formula	case	theory	remark	result
(001)-oriented polar orthorhombic Hf0.5Zr0.5O2 (space group Pca2_1) between short-circuited (110)-oriented tungsten electrodes	8 cation planes thick, ordered alloy, bcc W strained to fit the film, abrupt single-domain model, polarization counted from cubic fluorite, with V in place of all the outermost cations and 1/2 O added for each outermost cation at its top interface, polarized toward the top interface, at the interface that the polarization points away from	r2SCAN+rVV10	not checked against measurements	number of contacts per unit area between film O and electrode W atoms 18.9 per nm²; shortest distance from a film oxygen atom to an electrode tungsten atom 2.05 angstrom; mean interfacial bond length between film O and electrode W 2.17 angstrom; number of contacts per unit area between film Hf and electrode W atoms 15.1 per nm²; shortest distance from a film hafnium atom to an electrode tungsten atom 2.96 angstrom; mean interfacial bond length between film Hf and electrode W 3.53 angstrom
wurtzite ZnO(0001) capacitor with W-terminated WN(0001) electrodes under short-circuit boundary conditions	8 cation planes thick, NiAs-type WN strained to fit the film, single domain, at the interface that the polarization points toward	r2SCAN+rVV10	not checked against measurements; an interface reacted; the film reconstructed here	number of contacts per unit area between film O and electrode W atoms 11.1 per nm²; shortest distance from a film oxygen atom to an electrode tungsten atom 2.05 angstrom; mean interfacial bond length between film O and electrode W 2.06 angstrom; number of contacts per unit area between film Zn and electrode W atoms 33.3 per nm²; shortest distance from a film zinc atom to an electrode tungsten atom 2.71 angstrom; mean interfacial bond length between film Zn and electrode W 2.78 angstrom
(001)-oriented polar orthorhombic HfO2 (space group Pca2_1) between short-circuited (110)-oriented tungsten electrodes	8 cation planes thick, bcc W strained to fit the film, abrupt single-domain model, polarization counted from cubic fluorite, with 1 O added for each outermost cation at its top interface, polarized away from the top interface, at the interface that the polarization points toward	r2SCAN+rVV10	not checked against measurements	number of contacts per unit area between film O and electrode W atoms 8.9 per nm²; shortest distance from a film oxygen atom to an electrode tungsten atom 2.02 angstrom; mean interfacial bond length between film O and electrode W 2.10 angstrom; number of contacts per unit area between film Hf and electrode W atoms 29.3 per nm²; shortest distance from a film hafnium atom to an electrode tungsten atom 2.82 angstrom; mean interfacial bond length between film Hf and electrode W 3.24 angstrom